Simulation summary

monoclinic HfO2, hafnium vacancy, charge -3, spin 1/2, about C1 symmetry, nucleus: Hf with 7 O at 1.91 to 2.30 Å, 2.09 Å from the atom with the most spin by PBEsol on HSE06 geometries (remark: this charge is never the stable one; the isotropic part lacks core polarization) => Hf-177 isotropic HFCC -16.8 MHz, axial hyperfine constant b of hafnium-177 with A∥ = a + 2b 1.51 MHz